Calculated properties

With HSE06 hybrid DFT, we obtain for the Mg_Si–C_Si pair in 4H-silicon carbide (4H polytype, charge +1, spin 3/2, on the hexagonal site of Si and the quasi-cubic site of Si, about Cs symmetry, nucleus: C with 3 Si at 1.86 Å and 1 Mg at 2.24 Å, 5.23 Å from the atom with the most spin) a smallest-magnitude principal value of the ¹³C hyperfine tensor of 4.26 MHz, an A(¹³C) principal value (second largest in magnitude) of 5.02 MHz, a principal ¹³C hyperfine coupling constant of largest magnitude of 43.1 MHz and a core-polarization contribution to the ¹³C isotropic hyperfine coupling constant of -15.0 MHz.